{"compound": "orthorhombic palladium diselenide", "method": "r2SCAN+rVV10", "incompressibility [GPa]": 46}
{"compound": "BaMg₁₁Au", "space_group": "C2/m, no. 12", "method": "r2SCAN meta-GGA", "incompressibility [GPa]": 39}
{"compound": "Nb₃Cr₈Al", "space_group": "R3m, no. 160", "method": "r2SCAN meta-GGA", "incompressibility [GPa]": 232}
{"compound": "Ca₃Pt₃Ge", "space_group": "C2/m, no. 12", "method": "r2SCAN meta-GGA", "incompressibility [GPa]": 74}
{"compound": "SrMgBiF", "space_group": "P4/nmm, no. 129", "method": "r2SCAN+rVV10", "incompressibility [GPa]": 45}
{"compound": "Hf₂RuSi₂", "space_group": "P4/mbm, no. 127", "method": "r2SCAN meta-GGA", "incompressibility [GPa]": 190}
{"compound": "ScHfRhIr", "space_group": "F-43m, no. 216", "method": "r2SCAN meta-GGA", "incompressibility [GPa]": 185}
{"compound": "Ti₃NbC₂As₂", "space_group": "P3m1, no. 156", "method": "r2SCAN meta-GGA", "incompressibility [GPa]": 189}
{"compound": "LuPd₂Si", "space_group": "Pnma, no. 62", "method": "r2SCAN meta-GGA", "incompressibility [GPa]": 145}
{"compound": "Mn₇(PO₄)₆", "space_group": "P-1, no. 2", "method": "r2SCAN+U", "incompressibility [GPa]": 75}
{"compound": "MgMoRh₂", "space_group": "P4/mmm, no. 123", "method": "r2SCAN meta-GGA", "incompressibility [GPa]": 178}
{"compound": "Y₂SnBi", "space_group": "Cmcm, no. 63", "method": "r2SCAN+rVV10", "incompressibility [GPa]": 64}